## Ti5W in Cmmm, #65
r2SCAN meta-GGA results
unit-cell parameter a: 4.561 Å
cell parameter along the b axis: 14.11 Å
lattice parameter c: 3.169 Å
ρ: 6.894 g/cm³
⟨d_NN⟩: 2.699 Å
average nearest-neighbor distance around Ti (CN = 12): 2.932 Å

## CrMnRuSb in F-43m, #216, (1 1 0) surface plane, film thickness 4.3 Å
PET-OMat-S (machine-learned potential) results
surface formation energy: 1.2 J/m²